Calculated properties

With r2SCAN+SOC, we obtain for Au3NbTe4 [P-43m] an E_form of -0.3 eV atom⁻¹.